Simulation summary

When *BHF2 → *BF2 + *H over Ru(0001) is calculated with rev-vdW-DF2, the B–H distance in the transition state, breaking bond is 1.85 Å, the magnitude of the imaginary frequency at the transition state in the rigid-slab approximation is 374 cm^-1 and the q_ads(TS), net Bader charge is -0.29 e.

When *BH2OH → *BHOH + *H over Mo(321) is calculated with rev-vdW-DF2, the B–H distance in the transition state, breaking bond is 1.68 Å, the magnitude of the imaginary frequency at the transition state in the rigid-slab approximation is 436 cm^-1, the q_ads(TS), net Bader charge is -0.90 e and the ΔE_ZPE‡ for the forward reaction is -0.11 eV.

When cleavage of a bond to H in BHOCH(CH2N(CH3)2)(CH3)* forming BOCH(CH2N(CH3)2)(CH3)* and H* on nickel (111) is calculated with rev-vdW-DF2, the B–H distance in the transition state, breaking bond is 1.88 Å, the magnitude of the imaginary frequency at the transition state in the rigid-slab approximation is 550 cm^-1, the q_ads(TS), net Bader charge is 0.06 e and the ΔE_ZPE‡ for the forward reaction is -0.07 eV.

We ran rev-vdW-DF2 on the reaction BHOC(CF3)(CHC(CF3)(O))* → BOC(CF3)(CHC(CF3)(O))* + H* on Rh(111) and found that its B–H distance in the transition state, breaking bond is 1.94 Å, its magnitude of the imaginary frequency at the transition state in the rigid-slab approximation is 210 cm^-1 and its q_ads(TS), net Bader charge is -0.49 e.

When the reaction BHOC(CF3)(CHC(CF3)(O))* → BOC(CF3)(CHC(CF3)(O))* + H* on Ir(111) is calculated with rev-vdW-DF2 (remark: the barrier may be too low, as DFT didn't follow the whole path), the B–H distance in the transition state, breaking bond is 1.60 Å, the magnitude of the imaginary frequency at the transition state in the rigid-slab approximation is 250 cm^-1, the q_ads(TS), net Bader charge is -0.70 e and the ΔE_ZPE‡ for the forward reaction is -0.16 eV.

We ran rev-vdW-DF2 on *BH2Br → *BHBr + *H over W(110) and found that its B–H distance in the transition state, breaking bond is 2.11 Å, its magnitude of the imaginary frequency at the transition state in the rigid-slab approximation is 574 cm^-1, its q_ads(TS), net Bader charge is -0.94 e and its ΔE_ZPE‡ for the forward reaction is -0.12 eV.